DFT results

| Compound | Space group | Method | Average screening-induced shift of the aluminum 2p3/2 level [eV] |
|---|---|---|---|
| Na2Zn3Al | R-3m | r²SCAN | -0.17 |